{"compound": "Be-doped wurtzite Zn0.67Mg0.33O with Be on 8.33% of cation sites", "system": "relaxed lattice parameters and positions (zero stress), one Zn28Mg16Be4O48 SQS, no configurational averaging", "method": "HSE06", "remark": "not checked against measurements", "static k value perpendicular to the c-axis at fixed strain": 7.51, "static k value along c at fixed strain": 8.26}
{"compound": "non-crystalline In–Ga–Zn oxide with [In]:[Ga]:[Zn] = 1:3:2", "system": "O atom (neighbours Ga at 1.91 Å (which has 5 O), Zn at 1.94 Å (4 O), Zn at 2.07 Å (4 O), Zn at 2.22 Å (4 O); 3.93 Å from the defect) at an O vacancy (charge 0; the missing O was bonded to 3 In and 1 Ga; nearest metals Ga at 1.7 Å, In at 2.2 Å, In at 2.5 Å, In at 2.6 Å and Zn at 3.1 Å)", "method": "r2SCAN with a full core hole", "remark": "such values missed their lab check; a learned potential made the glass", "O K-edge XAS onset shift vs. the same atom in the defect-free structure [eV]": 0.15, "O K-edge NEXAFS centroid shift referenced to the same atom without the defect [eV]": -0.17}
{"compound": "non-crystalline In–Ga–Zn oxide with [In]:[Ga]:[Zn] = 2:1:3", "system": "Zn atom (bonded to 4 O; to 3 O without the defect; 2.38 Å from the defect) at interstitial H (charge -1; as a hydroxyl; nearest metals Zn at 2.4 Å, Ga at 2.5 Å, In at 2.7 Å, In at 2.7 Å and In at 2.7 Å)", "method": "r2SCAN", "remark": "not checked against measurements; a learned potential made the glass; metals trap two of the electrons, and in HSE06 such forms are almost never as stable as charge +1; includes a lasting rearrangement of the glass; without the cell's charged background, about 0.2 eV higher per unit of positive charge; with the core hole its sign may differ", "initial-state Zn 1s core-level binding energy shift relative to the Zn average in the defect-free film [eV]": 0.21, "Zn 1s binding energy shift without final-state effects, relative to the same atom in the absence of the defect [eV]": -0.72}
{"compound": "gas-phase dissociative electron attachment e⁻ + In(OMe)2 → In(OMe)⁻ + OCH3", "method": "CCSD(T)//ωB97X-D3(BJ)", "remark": "not checked against measurements", "thermodynamic energy threshold E_thr at 0 K [eV]": 0.99}
{"compound": "a shorted capacitor of polar (Pca21) Hf0.5Zr0.5O2 (001) between Co-ended CoSi2(001) electrodes", "system": "8 cation planes thick, ordered alloy, fluorite-type CoSi2 strained to fit the film, abrupt single-domain model, polarization counted from cubic fluorite, planes counted from the interface that the polarization points away from", "method": "r2SCAN+rVV10", "remark": "not checked against measurements; the electrode is strained by up to 5.1%", "N(E_F) in cation plane 7 [per eV per cation]": 0.0040, "N(E_F) in cation plane 8 [per eV per cation]": 0.059}
{"compound": "non-crystalline In–Ga–Zn oxide with [In]:[Ga]:[Zn] = 2:1:1", "system": "O atom (bonded to 2 In and 1 Ga at 1.87 to 2.17 Å) (the lower in coupling of 2 such), melt-quench model no. 7, without defects", "method": "r2SCAN with semicore states", "remark": "such values missed their lab check; a learned potential made the glass", "oxygen-17 quadrupolar coupling C_Q [MHz]": 4.05}
{"compound": "reaction MoH2Cp2* → MoH2(cyclo[CCHCHCHCH])(Cp)* + H* on Mo(321)", "method": "harmonic transition-state theory on r2SCAN+rVV10//rev-vdW-DF2", "remark": "the same calculation in rev-vdW-DF2 missed its lab check on barriers; it probably has a faster way to split", "log10 of the forward rate constant in s⁻¹ at 200 °C": 9.0, "log10 of the forward rate constant in s⁻¹ at 300 °C": 9.5, "log10 of the forward rate constant in s⁻¹ at 400 °C": 9.8, "log10 of the site-normalized backward rate constant in s⁻¹ at unit coverages, 300 °C": -5.6, "log10 of the reaction probability per incident gas molecule at 300 °C": 0.0}
{"compound": "monoclinic zirconia", "system": "interstitial hydrogen atom, charge 0, spin 1/2, about C1 symmetry, nucleus: Zr with 7 O at 2.05 to 2.29 Å, 3.32 Å from the atom with the most spin", "method": "DD-PBE0 on HSE06 geometries", "remark": "hardly checked against measurements for such a metal; this charge is never the stable one; much of the isotropic part may be the PAW potential's error; the isotropic part is numerically unsure by about 3 MHz; the orbital term is left out, and may be large; the isotropic part lacks core polarization", "⁹¹Zr Fermi contact term A_iso [MHz]": 10.8}
{"compound": "the gas-phase dissociation MoCl4(NEt2)⁻ → MoCl3(NEt2)⁻ + Cl", "method": "ωB97M-V//ωB97X-D3(BJ)", "remark": "not checked against measurements; far from the other functionals", "reaction energy for dissociation at 0 K [eV]": 3.69}
{"compound": "non-crystalline In–Ga–Zn oxide with [In]:[Ga]:[Zn] = 1:2:1", "system": "O atom (bonded to 2 Ga and 1 Zn; 3.13 Å from the defect) at interstitial H (charge -1; as a hydroxyl; nearest metals Zn at 2.4 Å, Ga at 2.5 Å, Zn at 2.6 Å, Ga at 2.7 Å and Zn at 2.7 Å)", "method": "LAK on r2SCAN geometries", "remark": "such values missed their lab check; a learned potential made the glass; it may ionize in a larger cell; metals trap two of the electrons, and in HSE06 such forms are almost never as stable as charge +1", "oxygen-17 quadrupolar coupling C_Q [MHz]": 4.62}
{"compound": "V(NEtMe)4 adsorbed on hydroxylated α-Al2O3(0001), with 15.3 bridging OH per nm²", "system": "not dissociated, surface concentration 0.73E14 cm-2", "method": "r2SCAN+rVV10", "distortion energy of the surface on adsorption [eV]": 0.01, "adsorbate distortion energy [eV]": 0.07, "interaction energy (E_int) of the distorted fragments, adsorbate and surface [eV]": -1.04, "E_c^nl contribution to E_ads [eV]": -0.70}
{"compound": "gaseous SiH3(OCH2CF3)⁻", "system": "doublet, anion of: (2,2,2-trifluoroethoxy)silane", "method": "ωB97X-D3(BJ)", "remark": "the ion is at best metastable", "highest Hirshfeld spin population ρ_spin of an individual monatomic H ligand on the central Si": 0.13, "Hirshfeld spin population on the 2,2,2-trifluoroethoxo ligand": 0.19}